Within HSE06-D3(BJ)//r2SCAN+rVV10, the etch step *AlCl2 + HCl(g) → *AlCl2-Cl + H (on 1 Cl) (HCl splitting its H-Cl bond; once the site has reacted with 2 HCl) on pristine (1-102) facet of α-Al2O3 (1.22 nm² cell) (remark: not checked against measurements) is found to have an energy of adsorption before reaction (negative = favourable) of -0.72 eV.
Within RPBE//r2SCAN+rVV10, the reaction PCl3(g) → PCl2* + Cl* (dissociative adsorption) at two bonded surface atoms (bare Ge and bare Ge) on otherwise hydrogen-covered germanium (110) surface (1.36 nm² cell) (remark: not checked against measurements) is found to have a ΔE_ads before reaction (negative if bound) of 0.37 eV and an overall reaction energy, from the separated reactants to the product of -0.97 eV.
Within RPBE//r2SCAN+rVV10, the reaction GeCl4(g) → GeCl3* + Cl* (dissociative adsorption) at the two atoms of the upper terrace's last dimer (bare Si and bare Si) on otherwise H-passivated Si(001)-2×1 surface with rebonded SB steps (4.73 nm² cell) (remark: not checked against measurements) is found to have a ΔE_ads before reaction (negative if bound) of 0.26 eV and an overall reaction energy, from the separated reactants to the product of -2.26 eV.
Within HSE06-D3(BJ)//r2SCAN+rVV10 with a CCSD(T) cluster correction, the reaction O-SiH(NMe2)2* + OH → O-SiH(NMe2)(NMeCH2)* + H2O (hydrogen abstraction by a radical; following O-H* + SiH(NMe2)3 → O-SiH(NMe2)2* + HNMe2; the grafted Si is bonded to one O of the surface) on α-cristobalite SiO2(101) surface with 4.9 single silanol groups/nm² (1.63 nm² cell) (remark: not checked against measurements; an electron probably moves, or a bond changes, on adsorption; the surface has already gained unpaired spins) is found to have a pre-reaction adsorption energy (negative = energetically favorable) of -1.40 eV.
Within RPBE//r2SCAN+rVV10, the reaction SiH3CH3(g) → SiH2CH3* + H* (dissociative adsorption; SiH2CH3 goes to the Ge atom and H to the Si atom) at the two atoms of one dimer (bare Si and bare Ge) on clean Si0.5Ge0.5(001)-2×1, strained to the lattice of Si (−2.0%) (2.36 nm² cell) (remark: not checked against measurements; one random arrangement of the alloy) is found to have a ΔE_ads before reaction (negative if bound) of 0.10 eV and an overall reaction energy, from the separated reactants to the product of -1.13 eV.
The reaction N-H* + Ga(NMe2)3 → N-Ga(NMe2)2* + HNMe2 (first ligand exchange) on β-Si3N4(0001) with 6.0 NH2 and 6.0 NH per nm² (1.50 nm² cell) was studied in r2SCAN+rVV10 (remark: not checked against measurements), where its pre-reaction adsorption energy (negative = energetically favorable) equals -1.23 eV, its ΔE_rxn (separated reactants → separated products) equals -0.41 eV, its E_rxn at the preferred site among those considered (non-interacting reactants to non-interacting products) equals -0.84 eV, its E(adsorbed products before desorption) − E(separated reactants) equals -1.66 eV and its energy cost of releasing the product molecule from the surface into the gas phase equals 1.25 eV.
The ligand transfer F* + SiCl4 → Cl* + SiFCl3, which hands Cl to the added Zr atom (originally bonded to 6 F; already with 1 Cl in place of as many F) on β-ZrF4(100) decorated with a single ZrF4 unit (1.54 nm² cell) was studied in HSE06-D3(BJ)//r2SCAN+rVV10 (remark: not checked against measurements), where its adsorption energy of the reactant in the initial state, negative when bound equals -0.58 eV, its ΔE_rxn (separated reactants → separated products) equals -0.05 eV, its energy of reaction from the isolated reactants to the adsorbed products, without desorption equals -0.68 eV, its reaction energy of the product desorption step equals 0.63 eV and its energy of the separated products relative to the separated reactants, in the most stable surface configuration found equals -0.24 eV.